[SOGGA11] ordered Zr0.5Ti0.5SnS4 [P2/m, monoclinic], arsenic at the sulfur position (next to 2 Sn and 1 Zr), substituted fraction x = 1/16: D(E) averaged from about 0.4 eV below to about 0.4 eV above E_F = 0.265 states/eV per atom